DFT results

According to BLYP, In5AlSb6 (space group Cm) has a ΔE_f of -0.25 eV atom⁻¹.

At the DFT-PBEsol level, Zr₇Co₆ (space group R3̄m, No. 166) shows a ΔE_f of -0.29 eV atom⁻¹.

According to MACE-MPA-0 (machine-learned potential), SrRuO3 (space group P4/mmm) has a ΔE_f of -1.89 eV atom⁻¹.

At the PW91 level, RuNiAl₂ (space group P4/mmm, No. 123) shows a ΔE_f of -0.71 eV atom⁻¹.